Me3SiCl/Re(0001) (clean surface), molecularly adsorbed at 0.95 per nm² / rev-vdW-DF2 (remark: at best metastable, as a reacted form is lower in r2SCAN+rVV10) / minimum Cl-Re distance between adsorbate Cl and surface Re 2.67 Å